| compound | case | method | remark | net Mo GPC at 200 °C [atoms/nm²] |
|---|---|---|---|---|
| thermal atomic layer deposition of molybdenum on the Mo(110) surface using CpMo(CO)2(η³-C3H5) followed by CH$_{3}$CH$_{2}$I and then H$_{2}$ | doses: 10 Pa for 2 s then 100 Pa for 10 s then 100 Pa for 10 s, with 5 s purges | a mean-field microkinetic model on rev-vdW-DF2 (worse than guessing on published processes) | this model missed its lab check; the precursor already loosens a ligand as it lands; the model has no sink for the precursor's carbon, so any that stays limits growth; no growth of Mo, with solid MoC favoured; that may be false, as this functional puts deposition too far uphill | 0.00 |